Relaxed structures from a DFT study of Nb on Si's site at the 90° Shockley partial in Si (Fd-3m)

They can include metastable forms and reference structures, such as a clean host or a free molecule. Learned potentials proposed many of the starting structures, and made any amorphous part.

The defect in the dipole's cell (NbSi575, charge +1), relaxed in r2SCAN:
576
Lattice="18.8602 -18.9094 0.0129 21.0645 18.9094 -0.0214 0 0 15.3992" pbc="T T T"
Si 21.817 -15.346 0.012
Si 21.732 -12.989 0.01
Si 17.266 -12.225 0.007
Si 23.918 -12.156 0.011
Si 10.541 -9.87 0.011
Si 17.251 -9.856 0.008
Si 23.903 -9.813 0.01
Si 19.48 -9.062 0.01
Si 19.521 -6.701 0.014
Si 26.144 -6.689 0.007
Si 8.262 -5.88 0.006
Si 15.072 -5.904 0.005
Si 21.752 -5.904 0.014
Si 28.362 -5.932 0.029
Si 34.871 -3.725 0.029
Si 28.414 -3.59 0.044
Si 15.173 -3.536 0.007
Si 21.861 -3.547 0.018
Si 3.681 -2.752 0.011
Si 17.449 -2.763 0.01
Si 24.094 -2.745 0.019
Si 17.742 -0.413 0.019
Si 24.341 -0.394 0.017
Si 1.071 0.395 0.011
Si 19.982 0.394 0.008
Si 26.587 0.404 0.004
Si 20.251 2.744 0.015
Si 26.942 2.746 0.024
Si 7.332 2.795 -0.001
Si 13.738 2.891 0.019
Si 22.495 3.549 0.019
Si 15.949 3.597 0.012
Si 16.014 5.931 0.011
Si 22.609 5.906 0.01
Si 29.326 5.862 0.027
Si 31.584 6.634 -0.005
Si 18.225 6.698 0.007
Si 24.849 6.692 0.015
Si 18.255 9.042 0.004
Si 11.645 9.066 -0.01
Si 24.888 9.056 0.004
Si 13.852 9.815 0.016
Si 20.46 9.843 -0.002
Si 27.124 9.839 0.011
Si 20.432 12.197 -0.009
Si 27.104 12.213 -0.004
Si 16.061 12.869 0.005
Si 22.637 12.996 -0.011
Si 22.54 15.353 -0.018
Si 30.633 -2.879 0.126
Si 3.339 -0.395 0.07
Si 7.624 0.431 0.068
Si 29.245 3.476 0.065
Si 13.851 12.149 0.055
Si 13.348 0.608 0.267
Si 31.074 -0.618 0.561
Si 11.132 0.616 1.257
Si 33.376 -0.576 1.584
Si 11.724 -3.426 1.805
Si 10.57 2.868 1.76
Si 16.292 -16.16 1.913
Si 18.499 -15.354 1.926
Si 18.407 -12.997 1.928
Si 25.018 -12.954 1.922
Si 13.885 -12.269 1.926
Si 20.618 -12.202 1.932
Si 13.889 -9.873 1.923
Si 20.594 -9.845 1.932
Si 27.188 -9.814 1.91
Si 16.13 -9.072 1.935
Si 29.409 -9.095 1.929
Si 9.429 -9.04 1.939
Si 22.805 -9.042 1.936
Si 29.413 -6.774 1.941
Si 16.17 -6.694 1.941
Si 22.841 -6.691 1.937
Si 9.438 -6.635 1.927
Si 18.418 -5.913 1.941
Si 25.059 -5.906 1.932
Si 11.691 -5.827 1.867
Si 25.153 -3.554 1.939
Si 4.836 -3.528 1.94
Si 18.525 -3.55 1.948
Si 33.757 -2.873 1.895
Si 20.777 -2.755 1.943
Si 14.063 -2.706 1.912
Si 27.577 -0.415 1.934
Si 23.258 0.409 1.936
Si 37.661 0.389 1.852
Si 16.962 2.746 1.942
Si 4.066 2.764 1.927
Si 23.585 2.756 1.948
Si 32.72 3.357 1.899
Si 19.187 3.538 1.943
Si 6.218 3.612 1.902
Si 12.705 3.728 1.924
Si 32.711 5.782 1.903
Si 19.295 5.892 1.934
Si 25.963 5.9 1.944
Si 12.729 6.036 1.932
Si 14.946 6.73 1.933
Si 21.516 6.696 1.935
Si 8.338 6.772 1.863
Si 28.259 9.047 1.938
Si 14.958 9.058 1.94
Si 21.557 9.055 1.927
Si 17.164 9.816 1.936
Si 23.779 9.852 1.927
Si 17.147 12.152 1.944
Si 23.76 12.216 1.919
Si 19.324 12.981 1.916
Si 25.982 13.016 1.921
Si 19.226 15.333 1.905
Si 21.405 16.147 1.902
Si 21.05 18.5 1.893
Si 31.608 -6.016 2.008
Si 27.371 -2.776 1.967
Si 7.06 -2.702 1.952
Si 14.53 -0.376 2.014
Si 21.012 -0.401 1.951
Si 4.469 0.418 1.992
Si 16.751 0.393 1.97
Si 30.366 2.658 2.004
Si 25.862 3.533 1.964
Si 28.226 6.652 1.967
Si 31.602 -3.69 2.073
Si 6.784 -0.336 2.103
Si 29.788 0.355 2.284
Si 11.233 -0.341 3.466
Si 34.267 0.346 3.645
Si 36.571 -0.421 3.748
Si 9.459 3.685 3.695
Si 15.057 -13.015 3.847
Si 26.089 -9.068 3.843
Si 12.777 -9.038 3.842
Si 12.797 -6.636 3.823
Si 10.663 -2.65 3.754
Si 1.076 0.404 3.82
Si 26.516 0.38 3.841
Si 33.977 2.703 3.81
Si 13.678 2.781 3.832
Si 36.201 3.528 3.818
Si 9.443 6.01 3.766
Si 31.605 6.626 3.842
Si 20.426 12.19 3.841
Si 27.148 12.265 3.843
Si 16.028 12.956 3.847
Si 22.627 12.99 3.84
Si 22.526 15.346 3.828
Si 18.116 16.146 3.817
Si 19.627 -16.146 3.854
Si 21.816 -15.343 3.862
Si 21.723 -12.992 3.858
Si 17.281 -12.218 3.854
Si 23.918 -12.194 3.857
Si 10.548 -9.876 3.855
Si 17.261 -9.853 3.856
Si 23.888 -9.85 3.858
Si 19.488 -9.063 3.858
Si 19.527 -6.703 3.861
Si 26.098 -6.74 3.857
Si 28.313 -6.038 3.859
Si 15.06 -5.876 3.865
Si 21.753 -5.906 3.863
Si 8.327 -5.8 3.861
Si 28.34 -3.73 3.871
Si 21.86 -3.551 3.863
Si 34.821 -3.604 3.854
Si 15.134 -3.499 3.874
Si 8.313 -3.384 3.852
Si 3.658 -2.758 3.854
Si 24.088 -2.756 3.863
Si 17.43 -2.75 3.877
Si 3.316 -0.401 3.856
Si 17.715 -0.399 3.941
Si 24.297 -0.402 3.859
Si 13.431 0.422 3.908
Si 19.979 0.393 3.908
Si 20.258 2.743 3.871
Si 26.97 2.711 3.892
Si 7.284 2.896 3.855
Si 15.896 3.543 3.861
Si 22.501 3.55 3.872
Si 29.349 5.828 3.904
Si 15.99 5.894 3.857
Si 22.617 5.912 3.861
Si 18.207 6.67 3.859
Si 24.858 6.705 3.863
Si 11.637 6.771 3.854
Si 18.247 9.016 3.854
Si 11.639 9.091 3.861
Si 24.905 9.077 3.852
Si 13.859 9.807 3.869
Si 20.448 9.834 3.85
Si 27.145 9.876 3.853
Si 13.855 12.13 3.895
Si 30.478 -2.876 3.998
Si 29.309 3.425 3.964
Si 7.692 0.606 4.121
Si 29.923 -0.627 4.485
Si 9.898 0.607 5.123
Si 27.728 -0.603 5.565
Si 10.435 2.852 5.628
Si 11.715 -3.437 5.74
Si 33.449 -0.428 5.672
Si 37.689 0.398 5.683
Si 8.348 6.749 5.717
Si 19.227 15.341 5.743
Si 21.41 16.151 5.75
Si 21.093 18.51 5.725
Si 16.288 -16.155 5.773
Si 18.497 -15.358 5.784
Si 18.405 -12.999 5.785
Si 25.013 -12.943 5.797
Si 13.939 -12.21 5.776
Si 20.615 -12.209 5.787
Si 20.587 -9.852 5.788
Si 13.917 -9.834 5.767
Si 27.192 -9.826 5.764
Si 9.433 -9.05 5.784
Si 16.153 -9.051 5.781
Si 22.796 -9.058 5.784
Si 29.399 -9.065 5.795
Si 16.189 -6.684 5.78
Si 22.825 -6.711 5.79
Si 29.405 -6.743 5.804
Si 9.439 -6.647 5.782
Si 31.613 -6.012 5.824
Si 18.436 -5.908 5.787
Si 25.037 -5.937 5.785
Si 11.687 -5.835 5.762
Si 25.106 -3.6 5.793
Si 4.817 -3.54 5.773
Si 18.547 -3.55 5.79
Si 27.316 -2.887 5.779
Si 20.8 -2.753 5.796
Si 33.718 -2.793 5.759
Si 7.028 -2.702 5.767
Si 14.025 -2.7 5.823
Si 21.078 -0.404 5.815
Si 4.295 0.409 5.815
Si 23.319 0.405 5.812
Si 16.945 2.743 5.793
Si 4.06 2.774 5.779
Si 23.595 2.757 5.795
Si 19.179 3.529 5.791
Si 25.865 3.538 5.796
Si 32.854 3.51 5.771
Si 6.221 3.631 5.799
Si 12.649 3.583 5.758
Si 12.696 5.929 5.766
Si 19.292 5.884 5.783
Si 25.967 5.904 5.786
Si 32.781 5.882 5.765
Si 14.913 6.681 5.78
Si 21.514 6.691 5.783
Si 28.221 6.678 5.796
Si 14.944 9.017 5.785
Si 21.556 9.05 5.774
Si 28.257 9.062 5.778
Si 17.148 9.806 5.767
Si 23.776 9.846 5.774
Si 17.134 12.15 5.753
Si 23.754 12.21 5.764
Si 19.315 12.984 5.758
Si 25.973 13.006 5.764
Si 31.599 -3.691 5.862
Si 6.511 -0.37 5.88
Si 16.591 0.4 5.866
Si 30.63 2.688 5.864
Si 14.266 -0.338 5.956
Si 31.272 0.382 6.076
Si 9.806 -0.373 7.309
Si 34.843 -3.648 7.641
Si 10.411 -2.68 7.595
Si 36.727 -0.415 7.643
Si 26.819 0.347 7.602
Si 34.526 0.374 7.583
Si 9.455 3.678 7.588
Si 9.434 6.002 7.644
Si 19.619 -16.151 7.716
Si 21.811 -15.349 7.718
Si 15.066 -13.002 7.709
Si 21.727 -12.991 7.714
Si 17.287 -12.206 7.714
Si 23.914 -12.16 7.715
Si 10.553 -9.866 7.714
Si 17.264 -9.839 7.713
Si 23.898 -9.817 7.713
Si 12.789 -9.056 7.696
Si 19.492 -9.052 7.715
Si 26.106 -9.034 7.691
Si 12.821 -6.669 7.675
Si 19.532 -6.691 7.719
Si 26.137 -6.694 7.709
Si 8.263 -5.881 7.704
Si 15.079 -5.899 7.708
Si 21.763 -5.898 7.719
Si 28.35 -5.93 7.727
Si 28.406 -3.587 7.733
Si 8.187 -3.507 7.694
Si 15.179 -3.533 7.71
Si 21.877 -3.539 7.726
Si 17.457 -2.76 7.716
Si 3.678 -2.749 7.713
Si 24.117 -2.744 7.723
Si 17.757 -0.411 7.731
Si 24.489 -0.403 7.678
Si 1.047 0.394 7.729
Si 20.006 0.39 7.727
Si 20.257 2.741 7.717
Si 27.024 2.712 7.68
Si 34.009 2.703 7.7
Si 7.328 2.794 7.699
Si 13.734 2.891 7.72
Si 22.501 3.543 7.717
Si 29.324 3.465 7.714
Si 36.217 3.542 7.697
Si 15.944 3.599 7.713
Si 16.01 5.934 7.71
Si 22.613 5.903 7.709
Si 29.357 5.855 7.704
Si 31.612 6.64 7.695
Si 11.638 6.745 7.687
Si 18.222 6.698 7.702
Si 24.852 6.689 7.708
Si 18.254 9.041 7.692
Si 11.641 9.07 7.696
Si 24.891 9.055 7.7
Si 13.858 9.799 7.708
Si 20.456 9.848 7.695
Si 27.124 9.842 7.703
Si 13.854 12.124 7.719
Si 20.43 12.203 7.685
Si 27.104 12.216 7.692
Si 16.04 12.925 7.667
Si 22.634 13.002 7.688
Si 22.535 15.36 7.683
Si 18.126 16.133 7.664
Si 30.621 -2.872 7.819
Si 3.324 -0.394 7.778
Si 7.619 0.431 7.767
Si 13.343 0.608 7.968
Si 31.213 -0.628 8.216
Si 11.127 0.616 8.957
Si 33.365 -0.607 9.352
Si 11.723 -3.426 9.505
Si 10.568 2.868 9.46
Si 16.288 -16.169 9.646
Si 18.494 -15.357 9.645
Si 18.407 -12.999 9.64
Si 25.019 -12.953 9.625
Si 13.892 -12.264 9.635
Si 20.618 -12.2 9.639
Si 13.894 -9.869 9.629
Si 20.599 -9.842 9.638
Si 27.188 -9.81 9.613
Si 16.134 -9.067 9.64
Si 29.402 -9.08 9.635
Si 9.431 -9.039 9.637
Si 22.811 -9.035 9.641
Si 29.41 -6.754 9.645
Si 16.176 -6.69 9.645
Si 22.854 -6.683 9.644
Si 9.438 -6.635 9.626
Si 18.426 -5.908 9.645
Si 25.074 -5.892 9.639
Si 11.692 -5.826 9.568
Si 4.833 -3.529 9.641
Si 33.794 -2.901 9.572
Si 14.062 -2.705 9.611
Si 20.796 -2.75 9.65
Si 21.094 -0.401 9.649
Si 23.387 0.393 9.622
Si 37.639 0.377 9.638
Si 16.962 2.75 9.641
Si 23.615 2.747 9.63
Si 4.066 2.765 9.63
Si 32.741 3.368 9.634
Si 19.187 3.541 9.639
Si 25.892 3.51 9.615
Si 6.218 3.613 9.604
Si 12.703 3.728 9.624
Si 32.722 5.789 9.621
Si 19.294 5.895 9.629
Si 25.977 5.885 9.622
Si 12.729 6.036 9.632
Si 14.945 6.73 9.635
Si 21.516 6.697 9.63
Si 28.233 6.658 9.636
Si 8.337 6.775 9.566
Si 14.958 9.057 9.638
Si 21.556 9.056 9.622
Si 28.261 9.05 9.625
Si 17.163 9.818 9.615
Si 23.778 9.852 9.622
Si 17.145 12.153 9.592
Si 23.758 12.216 9.615
Si 19.321 12.983 9.61
Si 25.981 13.015 9.619
Si 19.22 15.334 9.595
Si 21.4 16.148 9.608
Si 21.037 18.499 9.631
Si 31.626 -6.067 9.677
Si 31.656 -3.762 9.697
Si 18.538 -3.544 9.652
Si 25.181 -3.538 9.652
Si 27.408 -2.759 9.667
Si 7.058 -2.702 9.651
Si 14.529 -0.376 9.713
Si 27.693 -0.411 9.659
Si 4.467 0.418 9.693
Si 16.748 0.396 9.669
Si 30.389 2.71 9.689
Si 6.783 -0.337 9.802
Si 29.91 0.399 9.817
Si 11.231 -0.342 11.164
Si 9.46 3.686 11.396
Si 12.773 -9.039 11.544
Si 26.113 -9.028 11.547
Si 12.796 -6.637 11.524
Si 34.876 -3.696 11.488
Si 8.312 -3.386 11.55
Si 10.662 -2.65 11.453
Si 36.446 -0.446 11.506
Si 1.089 0.404 11.534
Si 13.679 2.78 11.529
Si 36.138 3.463 11.541
Si 9.445 6.011 11.466
Si 31.594 6.632 11.543
Si 24.864 6.696 11.545
Si 18.244 9.024 11.543
Si 24.907 9.07 11.542
Si 20.449 9.832 11.547
Si 27.146 9.871 11.547
Si 20.423 12.187 11.536
Si 27.147 12.261 11.54
Si 16.056 12.891 11.527
Si 22.626 12.986 11.538
Si 22.522 15.341 11.529
Si 18.131 16.146 11.525
Si 19.637 -16.146 11.562
Si 21.824 -15.336 11.566
Si 15.025 -13.064 11.558
Si 21.734 -12.982 11.562
Si 17.256 -12.243 11.561
Si 23.929 -12.176 11.559
Si 10.545 -9.872 11.558
Si 17.251 -9.87 11.56
Si 23.909 -9.826 11.561
Si 19.482 -9.069 11.561
Si 19.531 -6.705 11.563
Si 26.144 -6.688 11.565
Si 15.058 -5.876 11.565
Si 21.762 -5.899 11.566
Si 28.363 -5.939 11.573
Si 8.325 -5.801 11.559
Si 28.427 -3.6 11.594
Si 15.134 -3.498 11.573
Si 21.882 -3.542 11.571
Si 30.643 -2.867 11.614
Si 3.656 -2.762 11.556
Si 17.429 -2.748 11.573
Si 24.119 -2.738 11.573
Si 3.324 -0.403 11.562
Si 17.725 -0.398 11.627
Si 24.411 -0.39 11.591
Si 34.009 0.145 11.589
Si 13.429 0.422 11.604
Si 19.997 0.394 11.583
Si 26.675 0.405 11.6
Si 33.904 2.572 11.561
Si 20.266 2.746 11.561
Si 26.963 2.75 11.58
Si 7.287 2.896 11.555
Si 15.896 3.547 11.56
Si 22.513 3.546 11.553
Si 29.26 3.488 11.618
Si 15.99 5.898 11.559
Si 22.621 5.908 11.55
Si 29.333 5.868 11.586
Si 18.207 6.676 11.553
Si 11.638 6.772 11.554
Si 11.64 9.093 11.558
Si 13.861 9.8 11.575
Si 13.867 12.121 11.585
Si 30.936 -0.537 11.688
Si 7.697 0.606 11.819
Si 9.901 0.607 12.822
Si 10.438 2.852 13.327
Si 11.713 -3.436 13.438
Si 37.673 0.363 13.372
Si 8.36 6.764 13.415
Si 19.226 15.325 13.448
Si 21.089 18.502 13.426
Si 16.28 -16.186 13.471
Si 18.487 -15.366 13.482
Si 18.402 -13.006 13.484
Si 25.024 -12.932 13.495
Si 13.883 -12.266 13.476
Si 20.614 -12.205 13.486
Si 13.89 -9.872 13.466
Si 20.595 -9.845 13.486
Si 27.21 -9.806 13.462
Si 16.131 -9.075 13.479
Si 9.426 -9.046 13.484
Si 22.808 -9.038 13.483
Si 29.421 -9.038 13.491
Si 16.176 -6.701 13.478
Si 22.851 -6.684 13.49
Si 29.44 -6.701 13.503
Si 9.435 -6.645 13.481
Si 31.667 -5.986 13.528
Si 18.425 -5.918 13.484
Si 25.071 -5.888 13.488
Si 11.684 -5.834 13.461
Si 18.539 -3.556 13.485
Si 4.82 -3.546 13.472
Si 25.173 -3.535 13.5
Si 33.95 -2.902 13.468
Si 20.792 -2.754 13.488
Si 27.405 -2.764 13.515
Si 7.029 -2.705 13.466
Si 14.023 -2.699 13.52
Si 21.067 -0.403 13.496
Si 4.311 0.413 13.513
Si 23.303 0.412 13.488
Si 16.949 2.743 13.488
Si 4.073 2.779 13.477
Si 23.583 2.762 13.492
Si 32.726 3.397 13.473
Si 19.183 3.533 13.483
Si 6.231 3.639 13.498
Si 12.652 3.581 13.456
Si 25.846 3.553 13.495
Si 32.708 5.806 13.469
Si 12.699 5.926 13.463
Si 19.293 5.89 13.479
Si 25.955 5.915 13.484
Si 14.914 6.684 13.485
Si 21.517 6.688 13.477
Si 28.21 6.683 13.5
Si 14.944 9.022 13.495
Si 21.556 9.047 13.471
Si 28.251 9.064 13.48
Si 17.154 9.794 13.472
Si 23.779 9.839 13.47
Si 17.144 12.132 13.461
Si 23.754 12.203 13.462
Si 19.322 12.973 13.462
Si 25.974 12.999 13.464
Si 21.409 16.143 13.454
Si 31.689 -3.635 13.561
Nb 32.516 -0.852 13.576
Si 6.521 -0.371 13.579
Si 27.747 -0.426 13.551
Si 14.266 -0.338 13.65
Si 16.59 0.401 13.552
Si 30.402 2.662 13.554
Si 30.041 0.309 13.818
Si 9.81 -0.372 15.009
Si 34.392 0.256 15.079
Si 10.412 -2.68 15.295
Si 36.649 -0.435 15.298
Si 9.458 3.678 15.287
Si 9.437 6.003 15.341
Si 19.628 -16.152 15.405
Si 15.038 -13.036 15.399
Si 12.779 -9.064 15.391
Si 26.112 -9.029 15.387
Si 12.816 -6.675 15.371
Si 8.188 -3.507 15.394
Si 33.956 2.612 15.359
Si 36.171 3.5 15.372
Si 11.642 6.741 15.382
Si 18.131 16.125 15.372
